formula & symmetry & case & experiment & theory & remark & result \\
\hline
cubic RuCaO₃ & - & - & - & DFT-r2SCAN & - & formation energy from the elements -1.93 eV per atom \\
monoclinic SnSi₆C₃Ge₄ & Cm & - & - & DFT-PBEsol & - & min. Ge–1NN distance 2.307 Å; maximum first-shell bond length around germanium 2.768 Å \\
Sc5Ag4In & P4/mmm & +2.25% biaxial strain in the (001) plane & - & TPSS & - & mean density of states in a window of roughly ±0.2 eV centred on E_F 0.927 states/eV per atom \\
GeSi8C & R3m & - & - & SCAN & - & calculated band gap 0.00 eV \\
monoclinic Pt₄Ca₅ & C2/m & - & - & DFT-PBEsol & - & volume per atom 23.3 Å3/atom \\
rhombohedral BiLuO₂ & R3̄m & +1.5% [0001] uniaxial strain & - & SevenNet-l3i5 (machine-learned potential) & - & volume per atom 17.6 Å3/atom \\
tetragonal MoNbO₅ & P4/n & at the lattice parameters of VMoO₅ & - & mBEEF & doubtful & mean density of states in a window of roughly ±0.4 eV centred on E_F 0.344 states/eV per atom \\
monoclinic Ni₅Nb & C2/m & - & - & DFT-r2SCAN & - & formation energy from the elements -0.15 eV per atom \\
monoclinic Sc₂HgCu₂S₅ & Cm & - & - & DFT-PBEsol & - & formation energy from the elements -0.98 eV per atom \\
Pt5Ag3 & Amm2 & -1% biaxial strain in the (001) plane & - & PET-OMat-S (machine-learned potential) & - & volume per atom 16.1 Å3/atom \\
fluorite-type SnO2 & Fm-3m & - & SnO2 (phase not stated): band gap 3.5 eV (before swift heavy ion irradiation) & HSE12 & - & calculated band gap 2.16 eV \\
rhombohedral Tl₂Cu₃SeS & R3m & - & - & MACE-MPA-0 (machine-learned potential) & without LO-TO splitting & top zone-centre optical mode 323 cm^-1 \\